Calculated properties

Compound; Symmetry; Method; Formation energy [eV/atom]
Ba2PtGeBN; Imm2, no. 44; r²SCAN+rVV10; -0.95
Mg8Ga11Sn8As27; I-4, no. 82; DFT (r2SCAN); -0.39
Zn2PH2F3; Pmmn, no. 59; hybrid DFT (HSE06); -1.45
NaPb2BiSe4; C2/m, no. 12; r²SCAN+rVV10; -0.76